DFT results

cubic scandium trialuminide (Al3Sc) (Pm-3m), Mg(Sc) defect by RPBE on r²SCAN geometries (remark: not checked against measurements) => defect formation energy of dissolved Mg, chemical potentials fixed by bulk Mg and bulk Sc 2.08 eV